formula, symmetry, system, theory, remark, result
carbon-bridged OSG (SiCOH) with bridging CH2:O = 1:3 (model Si32C16O48H32), -, "reaction Si-C + CH3OH → Si-OCH3 + H-C of one molecule with one Si-C bond, site-averaged over 3 representative bonds", rev-vdW-DF2 on r2SCAN+rVV10 geometries, "barely checked against measurements; the glass is a bond-switching model; probably about 0.2 eV too low, to judge by coupled cluster on molecules", transition-state energy relative to the gas-phase molecule and pristine glass 1.80 eV; activation energy relative to the molecule's lowest-energy state next to the bond 2.21 eV
tetragonal HfSiO4, I41/amd, "La_Hf-La_Hf pair, charge 0, spin 1, about C1 symmetry, nucleus: O with 1 Si at 1.60 Å, 1 Hf at 2.11 Å and 1 La at 2.52 Å, 7.0 Å from the atom with the most spin", DD-PBE0 on HSE06 geometries, the defect's images may have set the spin's place, isotropic ¹⁷O hyperfine constant A_iso -6.60 MHz; anisotropic ¹⁷O hyperfine coupling constant b (A∥ = a + 2b) -15.3 MHz; oxygen-17 quadrupole coupling constant (QCC) 3.99 MHz; N↑ − N↓ in the atom's Voronoi cell 0.178 electrons
wurtzite AlN, P63mc, "S_N-S_N pair, charge 0, atom: Al with 2 N at 1.86 to 1.87 Å, 2 S at 2.22 to 2.42 Å and 2 Al at 2.45 to 2.63 Å, 2.2 Å from the defect", r2SCAN ΔSCF, "such values missed their lab check, which had only other elements", binding-energy shift of the Al 2p photoemission peak from its position in the defect-free material -1.35 eV; initial-state term of ΔEB(Al 2p) (defective minus perfect crystal) -0.82 eV; final-state contribution to the Al 2p core-level shift relative to the perfect crystal -0.53 eV
rutile-structured TiO2 with Ti-site C substitution (1 in 16 f.u.), -, "stress-free, space group Cm, the ideal rutile cell's axes a ≤ b", LDA, not checked against measurements, length of lattice vector a 4.552 Å; lattice constant b 4.571 Å; c 2.917 Å; formula-unit volume 30.35 Å³; maximum deviation of the cell angles from 90° 0.3 degrees
diamond-cubic Ge, Fd-3m, "N on Ge's site next to interstitial O, net spin 1 μB at charge 0 and 0 μB at charge -1", HISS, this method missed its lab check, (0/-1) level relative to the valence band maximum 0.58 eV; (0/-1) level's depth below the conduction band minimum 0.49 eV
amorphous HfO2 with a surface fluorine density of 6.7 nm⁻², -, "surface Hf atom (bonded to 3 O and 3 F, and to O of the adsorbate; 2.6 Å below the adsorbate-free surface's top heavy atom) beside intact adsorbed HCOOH, surface coverage 0.84 nm⁻²", HSE06 ΔSCF on r2SCAN+rVV10 geometries, "its lab check passed, but had no case like this; one small patch, and a learned potential made the glass; the surface is metastable, as it has a lower form; its calibration, in a metal, may not carry over; at best metastable, as a reacted form is lower; a bond of the surface opens; less sure for a transition metal in a compound", "Hf 4f7/2 BE (vs. E_vac of the adsorbate-free surface, one-point calibration to experiment) 22.57 eV"
β-Si3N4(0001) with 6.0 NH2 and 6.0 NH per nm², -, "etch step (*N)2(*NH)Ti(NH2) + HF(g) → (*N)2(*NH)TiF + NH3(g) (HF replacing NH2; Ti in place of the reacting Si atom), 1.50 nm² cell", HSE06-D3(BJ)//r2SCAN+rVV10 with a CCSD(T) cluster correction, r2SCAN+rVV10 missed its lab check on barriers; a higher saddle may lie on the way; the saddle covers only a later part of the step; the saddle covers only part of the step, reverse barrier from the adsorbed products 0.21 eV
bare Cu(111), -, "Si atom (bonded to 3 H and N, and to 2 Cu of the surface) of intact adsorbed SiH3(NEt2), coverage 1.14 per nm²", r2SCAN ΔSCF on r2SCAN+rVV10 geometries, not checked against measurements, "core-level Si 2p3/2 binding-energy shift (relative to Si bonded to 3 H and N in gaseous SiH3(NEt2), after adding the adsorbate-free surface's work function) -1.11 eV; initial-state part of the Si 2p3/2 shift (relative to Si bonded to 3 H and N in gaseous SiH3(NEt2), after adding the adsorbate-free surface's work function) 2.05 eV; final-state (screening) part of the Si 2p3/2 shift (relative to Si bonded to 3 H and N in gaseous SiH3(NEt2), after adding the adsorbate-free surface's work function) -3.16 eV"
cubic TaC, Fm-3m, "stretched along [110], otherwise unconstrained", r²SCAN, -, dilatation at 1% applied strain in tension 0.5 %; dilatation at 2.5% applied strain in tension 1.3 %; dilatation at 5% applied strain in tension 2.6 %; dilatation at 7.5% applied strain in tension 3.9 %
corundum (Al2O3), -, "Ga_Al-Zr_Al pair, charge 0, spin 1/2, about C1 symmetry, nucleus: Al with 6 O at 1.82 to 1.98 Å, 3.64 Å from the atom with the most spin", r2SCAN on HSE06 geometries, this charge is never the stable one, ²⁷Al quadrupolar coupling constant -3.19 MHz; N↑ − N↓ in the atom's Voronoi cell 0.004 electrons
a-InGaZnO4 at a low density of 5.24 g/cm³, -, "O atom (neighbours Zn at 1.95 Å (which has 4 O), In at 2.08 Å (5 O), In at 2.13 Å (5 O)), non-defective cell, melt-quench realization 8, spectrum broadened by 1 eV, photon energies calibrated using the experimental ZnO peak", r2SCAN with half a core hole, not checked against measurements; a learned potential made the glass, peak absorption cross section at the oxygen K edge (1st peak out of 3) 1.22 Mb; peak absorption cross section at the oxygen K edge (2nd peak out of 3) 0.92 Mb; O K-edge XANES peak cross-section (peak 3 of 3) 0.45 Mb
"Si2Cl6* ⟶ SiCl2SiCl3* + Cl* on a 7.6 nm⁻² Si-precovered, Si-terminated IrSi(011) surface (b < a < c)", -, 1.57 nm² surface supercell, RPBE//rev-vdW-DF2, -, apparent activation energy relative to the gas-phase reactant 1.12 eV